Within ωB97X-D3(BJ), the product complex of the gas-phase protolysis PtF5I + HI → PtF4I2 + HF (triplet) is found to have a Mayer bond index of the additional I–I bond between the reactant fragments of 0.18, a net charge of the first reactant fragment from Hirshfeld population analysis of -0.48 e and a fragment spin population of reactant 1 of 1.14.